Computed values

- rock-salt ZrC (Fm-3m): PET-OMAD-S (machine-learned potential) longitudinal speed of sound in a polycrystal 7.880 km/s, transverse speed of sound in a polycrystal 4.588 km/s, elastic Debye temperature 649.2 K [measured: longitudinal speed of sound 8.24 km/s (298 K), Debye temperature 649 K (calorimetric, per gram-atom basis, average or preferred value, low-temperature heat capacity)]
- La3InB (Pm-3m), on the lattice of La3InC: PET-OMat-S (machine-learned potential) longitudinal speed of sound in a polycrystal 3.541 km/s, transverse speed of sound in a polycrystal 1.775 km/s, elastic Debye temperature 193.4 K